## Li3MgW2Pd18 (I4mm)
DFT-HSE06 results
DOS within ~0.4 eV of EF: 0.503 states/eV per atom
mixing enthalpy with respect to P4/mmm Mg₂WPd₉ and P4/mmm Li₂WPd₉: 3.264 meV atom⁻¹

## cubic ScHfIrCu (F4̄3m, No. 216), Ti at the Hf position, 1 out of 8
DFT-HSE06 results
DOS within ~0.4 eV of EF: 0.506 states/eV per atom

## tetragonal HfZrCN (I4̄m2, No. 119)
DFT (LDA) results
DOS within ~0.4 eV of EF: 0.245 states/eV per atom

## PuCo2 (Fd-3m), Ru substituting for Co, 1 in 16
DFT-PBEsol results
remark: doubtful
DOS within ~0.4 eV of EF: 2.259 states/eV per atom
spin polarisation near the Fermi level: 71.16 %
cell spin magnetic moment: 26.18 μB
maximum local spin moment: 4.474 μB